Calculated properties

an S vacancy near the interface of h-BN on monolayer MoS2, 1.5 Å into the monolayer MoS2 from interface 1, total charge 0, reaction: the S vacancy + H2 → 2 H on its cations by r2SCAN+rVV10 (remark: one path at one site in one model; may include a change elsewhere in the stack; a lower spin state wasn't relaxed; not checked against measurements) → transition-state energy relative to the isolated neutral site and gas-phase H2 0.67 eV
Mo(110), with half a layer of O in threefold hollows (2×1), C atom (in C2H5O; bonded to 2 H, O and C) of reacted SiMe3(OEt) (split into C3H9Si (on O) and C2H5O (on Mo)), coverage 0.89 per nm² by r2SCAN on r2SCAN+rVV10 geometries (remark: other products may be lower) → Bader charge on C in the ground state 0.40 e, final-state partial charge on C from Bader analysis, including the charge of the core hole -0.66 e, Bader electrons gained by the adsorbate upon core-hole creation (overestimates the charge transfer) 0.43
YF3(010) surface, reaction Y* + 3 F* + pyridine(g) → Y vacancy + YF3(py)(g) (py = pyridine) at a top Y atom (originally bonded to 8 F), 1.66 nm² supercell by r2SCAN+rVV10 (remark: not checked against measurements) → overall energy of reaction per atom etched 5.09 eV
electron-impact fragmentation of BH2(OH) gas into the positive ion BH2⁺ and the negative ion OH⁻ by r2SCAN-D4//ωB97X-D3(BJ) (remark: not checked against measurements) → thermodynamic threshold (T = 0 K) 13.19 eV